We ran ωB97X-D3(BJ) on the transition state for the gas-phase ligand-exchange reaction NbF₅ + GeH₄ → NbHF₄ + GeH₃F (singlet path) and found that its interatomic distance R(Ge-F) of the incipient bond is 2.01 Å and its Mayer bond order (MBO) of the Ge–F bond being formed is 0.39.